{"formula": "strontium protactinium oxide (SrPa2O6)", "sg": "I4/mmm, #139", "xc": "DFT-r2SCAN", "ΔH_f [eV/atom]": -3.82}
{"formula": "cesium copper cadmium selenide (CsCuCd2Se3)", "sg": "P42/mmc, #131", "xc": "DFT-HSE06", "calculated energy band gap [eV]": 0.79}